Simulation summary

PET-OMAD-S+D3(BJ) (machine-learned potential) gives InGaSb₂ (space group P3m1) an E_f of 0.00 eV/atom. GGA-PBE predicts that SrTiO₃ (space group Amm2) has a lowest Γ-point phonon frequency excluding acoustic modes (imaginary reported as negative) of -45.10 cm-1, a mean high-frequency relative permittivity of 5.910 and a n_avg (long-wavelength limit, mean over directions) of 2.431. Experimentally, SrTiO3 (Pm-3m) has an electronic permittivity of 6.1 (refractive index squared). Experimentally, SrTiO3 (cubic perovskite, Pm-3m) has a refractive index of 2.38 (single crystal, n0).